Computed values

| Formula | System | Functional | Remark | Zn 2p3/2 CLS relative to the substrate component [eV] | Zn 2p3/2 XPS shift due to initial-state effects, measured from the substrate's own peak [eV] |
|---|---|---|---|---|---|
| hydroxylated wurtzite ZnO(0001), with 5.6 bridging OH per nm² | surface Zn atom (bonded to 3 O, and to N of the adsorbate; 1.2 Å below the adsorbate-free surface's top heavy atom) beside the adsorbed product of the step O-H* + SnMe(NMe2)3 → O-SnMe(NMe2)2* + HNMe2, coverage 0.92 per nm² | r²SCAN ΔSCF on r²SCAN+rVV10 geometries | its lab check passed, but had no case like this; the slab has an unscreened polarization field; the slab's own field lowers the top's lines by roughly 0.2 eV against the substrate's; the product may have lower forms | 0.09 | 0.08 |